Formula; Space group; Theory; Result
Sr6BiO8 (strontium bismuth oxide); #225; r2SCAN; "mean atoms-in-molecules (AIM) charge on Sr 1.56 e; mean atoms-in-molecules (AIM) charge on Bi 2.02 e; mean atoms-in-molecules (AIM) charge on O -1.42 e"
Bi2FePdO6; P21/c; r2SCAN+U; "mean atoms-in-molecules (AIM) charge on Bi 1.98 e; mean atoms-in-molecules (AIM) charge on Fe 1.88 e; mean atoms-in-molecules (AIM) charge on Pd 1.21 e; mean atoms-in-molecules (AIM) charge on O -1.18 e"
LiGaBr3 (lithium gallium bromide); #11; r2SCAN+rVV10; "mean atoms-in-molecules (AIM) charge on Li 0.91 e; mean atoms-in-molecules (AIM) charge on Ga 0.99 e; mean atoms-in-molecules (AIM) charge on Br -0.63 e"
ScMgGa2; P4/mmm; r2SCAN; "mean atoms-in-molecules (AIM) charge on Sc 1.35 e; mean atoms-in-molecules (AIM) charge on Mg 1.49 e; mean atoms-in-molecules (AIM) charge on Ga -1.42 e"
Tl2ZnCoF6; Fm-3m; r2SCAN+U; "mean atoms-in-molecules (AIM) charge on Tl 0.89 e; mean atoms-in-molecules (AIM) charge on Zn 1.52 e; mean atoms-in-molecules (AIM) charge on Co 1.55 e; mean atoms-in-molecules (AIM) charge on F -0.81 e"
Ca-Zr-Bi compound CaZrBi; #139; r2SCAN+rVV10; "mean atoms-in-molecules (AIM) charge on Ca 1.34 e; mean atoms-in-molecules (AIM) charge on Zr 0.52 e; mean atoms-in-molecules (AIM) charge on Bi -1.86 e"
Nb10Si7 (niobium silicide); #162; r2SCAN; "mean atoms-in-molecules (AIM) charge on Nb 0.84 e; mean atoms-in-molecules (AIM) charge on Si -1.20 e"
Y4Bi2SbSe; #10; r2SCAN+rVV10; "mean atoms-in-molecules (AIM) charge on Y 1.71 e; mean atoms-in-molecules (AIM) charge on Bi -1.73 e; mean atoms-in-molecules (AIM) charge on Sb -1.85 e; mean atoms-in-molecules (AIM) charge on Se -1.56 e"
Ba-Ir-Cu-Ga compound Ba2IrCuGa6; #166; r2SCAN; "mean atoms-in-molecules (AIM) charge on Ba 1.22 e; mean atoms-in-molecules (AIM) charge on Ir -1.34 e; mean atoms-in-molecules (AIM) charge on Cu -0.47 e; mean atoms-in-molecules (AIM) charge on Ga -0.11 e"
K3NdP2S8; #14; r2SCAN+rVV10; "mean atoms-in-molecules (AIM) charge on K 0.85 e; mean atoms-in-molecules (AIM) charge on Nd 1.97 e; mean atoms-in-molecules (AIM) charge on P 1.65 e; mean atoms-in-molecules (AIM) charge on S -0.98 e"
La-Rh-Sn compound La3Rh4Sn4; #71; r2SCAN; "mean atoms-in-molecules (AIM) charge on La 1.47 e; mean atoms-in-molecules (AIM) charge on Rh -1.18 e; mean atoms-in-molecules (AIM) charge on Sn 0.08 e"
C10H12F6O6; #4; r2SCAN+rVV10; "mean atoms-in-molecules (AIM) charge on C 0.92 e; mean atoms-in-molecules (AIM) charge on H 0.17 e; mean atoms-in-molecules (AIM) charge on O -1.19 e; mean atoms-in-molecules (AIM) charge on F -0.68 e"
Sc2ZrInO (scandium zirconium indium oxide); #123; r2SCAN; "mean atoms-in-molecules (AIM) charge on Sc 1.33 e; mean atoms-in-molecules (AIM) charge on Zr 0.95 e; mean atoms-in-molecules (AIM) charge on In -2.03 e; mean atoms-in-molecules (AIM) charge on O -1.58 e"
Sr6YFe(BO3)6; #148; r2SCAN+U; "mean atoms-in-molecules (AIM) charge on Sr 1.66 e; mean atoms-in-molecules (AIM) charge on Y 2.29 e; mean atoms-in-molecules (AIM) charge on Fe 1.98 e; mean atoms-in-molecules (AIM) charge on B 2.39 e; mean atoms-in-molecules (AIM) charge on O -1.59 e"
Sc-Pd-Ga compound ScPdGa2; #62; r2SCAN; "mean atoms-in-molecules (AIM) charge on Sc 1.57 e; mean atoms-in-molecules (AIM) charge on Pd -0.96 e; mean atoms-in-molecules (AIM) charge on Ga -0.31 e"
Co3PtN (cobalt platinum nitride); #221; r2SCAN; "mean atoms-in-molecules (AIM) charge on Co 0.74 e; mean atoms-in-molecules (AIM) charge on Pt -0.85 e; mean atoms-in-molecules (AIM) charge on N -1.38 e"